## (100)-oriented BPSe₄ surface [I-4], 5.6 Å thick film
WC results
electron affinity: 4.1 eV

## VNbO4 [C2/m], (110) surface, 7.3 Å film
DFT-HSE06 results
electron affinity: 3.5 eV

## (010)-oriented Rb₅ClI₄ surface [Immm], 10.8 Å thick film
WC results
electron affinity: 1.1 eV

## BeZnS2 [I-42d], (110) surface, 7.2 Å film
DFT-r2SCAN results
electron affinity: 2.9 eV

## SnGeSSe₃ [Cm], 2D slab, number of layers: 2
r2SCAN+rVV10 results
remark: doubtful
electron affinity: 5.6 eV

## Rb2SbF5 [Cmcm], (001) surface, 6.8 Å film
HISS+SOC results
electron affinity: 1.2 eV

## ScBiSb₂Se₆, 2D slab
DFT (LDA) results
remark: doubtful
electron affinity: 4.8 eV

## BaMgO2 [P4/nmm], (100) surface, 9.8 Å film
DFT-r2SCAN results
electron affinity: 1.0 eV

## (10-10)-oriented KFeMo₂O₈ surface [P-3m1], 14.8 Å thick film
LDA+U results
electron affinity: 4.9 eV

## MgSnSi2O6 [C2/c], (001) surface, 10.3 Å film
MS-B86bl results
electron affinity: 2.6 eV

## (100)-oriented ScCuOS surface [P4/nmm], 10.8 Å thick film
r2SCAN+D3(BJ)-ATM results
remark: doubtful: the cells may differ in a second way, such as a distortion that only some of them made, so their differences needn't come from the stated change
electron affinity: 2.4 eV

## (010)-oriented Cd₃SSe₂ surface [Cc], 19.1 Å thick film
DFT-PBEsol results
electron affinity: 4.7 eV